First-principles data

1. α-cristobalite SiO2(101) with 4.9 Q³ silanols/nm², Fe atom (in C5H5FeO3; bonded to 3 C, and to 2 O of the surface) of the adsorbed product of the step O-Fe(C5H5)* + O3 → O-Fe(C5H5O3)* (earlier: FeCp2 binds at O-H and loses Cp as CpH), coverage 0.61 per nm²: r2SCAN+rVV10 (remark: the product may have lower forms) smallest bonded Fe–C distance 1.95 Å, Fe-C bond length (max) 2.04 Å, shortest Fe–O bond length to the surface 1.88 Å, maximum Fe–O bond distance to the substrate 2.18 Å, perpendicular height above the outermost heavy atom of the adsorbate-free substrate 0.8 Å